Relaxed structures from a DFT study of these cases, among others:
- the reaction HBr(g) → HBr(surface, split or whole) on initially bare rutile GeO2(110), after adsorbing 0.9 HBr per nm²
- the reaction HBr(g) → HBr(surface, split or whole) on initially bare rutile GeO2(110), after adsorbing 1.9 HBr per nm²
- the removal of one surface atom as H2O(g) on initially bare rutile GeO2(110), after adsorbing 1.9 HBr per nm²
- the reaction HBr(g) → HBr(surface, split or whole) on initially bare rutile GeO2(110), after adsorbing 2.8 HBr per nm²
- the removal of one surface atom as H2O(g) on initially bare rutile GeO2(110), after adsorbing 2.8 HBr per nm²
- the reaction HBr(g) → HBr(surface, split or whole) on initially bare rutile GeO2(110), after adsorbing 3.7 HBr per nm²
- the removal of one surface atom as GeBr4(g) on initially bare rutile GeO2(110), after adsorbing 3.7 HBr per nm²
- the removal of one surface atom as H2O(g) on initially bare rutile GeO2(110), after adsorbing 3.7 HBr per nm²

They can include metastable forms and reference structures, such as a clean host or a free molecule. Learned potentials proposed many of the starting structures, and made any amorphous part.

The surface at one coverage (Br9Ge48H9O96), relaxed in r2SCAN+rVV10 with the first 72 atoms held:
162
Lattice="10.6193 0 0 3.3333 10.0826 0 0 0 31" pbc="T T F"
O 6.471 0.84 2
O 8.796 2.521 2
O 11.121 4.201 2
O 2.828 5.881 2
O 5.153 7.562 2
O 7.478 9.242 2
Ge 5.308 0 3.067
Ge 7.633 1.681 3.067
Ge 9.959 3.361 3.067
Ge 12.284 5.041 3.067
Ge 3.99 6.722 3.067
Ge 6.316 8.402 3.067
O 8.778 0.096 3.162
O 4.163 1.584 3.163
O 11.103 1.776 3.162
O 6.489 3.264 3.163
O 2.809 3.457 3.162
O 8.814 4.944 3.163
O 5.135 5.137 3.162
O 11.139 6.625 3.163
O 7.46 6.818 3.162
O 2.846 8.305 3.163
O 9.786 8.498 3.162
O 5.171 9.986 3.163
Ge 10.618 0 3.459
Ge 2.324 1.68 3.459
Ge 4.649 3.361 3.459
Ge 6.975 5.041 3.459
Ge 9.3 6.722 3.459
Ge 11.626 8.402 3.459
O 6.47 0.84 4.44
O 8.796 2.52 4.44
O 11.121 4.2 4.44
O 2.827 5.881 4.44
O 5.153 7.561 4.44
O 7.478 9.242 4.44
O 10.617 0 5.256
O 2.323 1.68 5.256
O 4.649 3.361 5.256
O 6.974 5.041 5.256
O 9.299 6.722 5.256
O 11.625 8.402 5.256
Ge 6.47 0.84 6.282
Ge 8.795 2.52 6.282
Ge 11.121 4.2 6.282
Ge 2.827 5.881 6.282
Ge 5.152 7.561 6.282
Ge 7.478 9.242 6.282
O 8.347 0.692 6.391
O 4.593 0.988 6.39
O 10.672 2.372 6.391
O 6.918 2.668 6.39
O 2.378 4.053 6.391
O 9.244 4.349 6.39
O 4.704 5.733 6.391
O 11.569 6.029 6.39
O 7.029 7.413 6.391
O 3.275 7.71 6.39
O 9.355 9.094 6.391
O 5.601 9.39 6.39
Ge 1.161 0.84 6.512
Ge 3.486 2.52 6.512
Ge 5.811 4.201 6.512
Ge 8.137 5.881 6.512
Ge 10.462 7.562 6.512
Ge 12.788 9.242 6.512
O 10.617 -0.001 7.677
O 2.323 1.68 7.677
O 4.649 3.36 7.677
O 6.974 5.041 7.677
O 9.3 6.721 7.677
O 11.625 8.402 7.677
O 6.476 0.848 8.214
O 11.115 4.188 8.227
O 8.796 2.508 8.309
O 2.814 5.861 8.26
O 5.152 7.565 8.254
O 7.494 9.254 8.262
Ge 3.972 6.711 9.416
Ge 6.332 8.412 9.425
Ge 5.352 0.029 9.46
Ge 7.598 1.656 9.496
Ge 9.969 3.381 9.491
O 8.824 4.907 9.541
Ge 12.243 5.001 9.474
O 11.18 6.588 9.55
O 9.753 8.527 9.536
O 8.759 0.118 9.585
O 4.175 1.55 9.559
Ge 2.318 1.697 9.596
O 11.072 1.798 9.572
O 6.52 3.248 9.556
Ge 4.663 3.359 9.594
O 2.797 3.501 9.557
Ge 6.976 5.051 9.61
O 5.112 5.194 9.563
Ge 9.307 6.713 9.593
O 7.418 6.865 9.556
O 2.866 8.249 9.562
Ge 11.607 8.402 9.624
O 5.216 9.947 9.56
Ge 3.332 10.074 9.59
O 6.441 0.841 10.664
O 8.772 2.508 10.727
O 11.114 4.192 10.681
O 2.856 5.869 10.666
O 5.156 7.55 10.677
O 7.481 9.24 10.67
O 9.328 6.681 11.448
H 4.76 8.084 11.396
O 2.275 1.783 11.515
O 4.725 3.345 11.489
O 7.019 5.051 11.545
O 11.544 8.418 11.55
O 3.424 9.965 11.476
H 5.303 1.185 12.11
H 11.236 5.297 12.102
H 11.027 2.975 12.274
Ge 8.669 2.34 12.516
Ge 2.888 5.889 12.47
Ge 7.399 9.177 12.468
Ge 1.228 0.767 12.691
O 4.518 0.992 12.684
Ge 3.455 2.658 12.677
Ge 5.938 4.107 12.724
Ge 8.131 6.006 12.74
O 11.621 6.02 12.661
Ge 12.813 9.179 12.69
H 9.809 9.828 12.666
O 10.629 2.235 12.789
O 4.746 5.634 12.844
O 7.08 7.465 12.785
Ge 10.424 7.471 12.77
O 3.192 7.611 12.826
O 8.499 0.62 12.901
O 6.972 2.658 12.943
O 2.559 4.187 12.866
O 9.124 4.185 12.871
H 5.266 6.464 12.862
O 9.272 9.035 12.878
O 5.71 9.498 12.888
H 9.717 4.305 13.627
O 9.378 6.568 13.919
O 2.329 1.818 13.999
O 4.754 3.259 13.997
O 6.947 5.16 14.039
O 11.591 8.327 14.041
O 3.463 9.948 13.973
H 5.272 2.495 14.305
H 4.025 9.217 14.287
Ge 2.32 2.216 15.725
Ge 7.119 5.456 15.771
Ge 11.734 8.534 15.791
Br 2.077 4.446 16.058
Br 7.065 7.705 16.145
Br 7.854 0.614 16.249
Br 8.928 4.2 16.402
Br 3.24 7.87 16.365
Br 4.225 1.231 16.543
Br 0.6 1.286 16.861
Br 5.408 4.639 17.01
Br 10.448 7.219 17.096
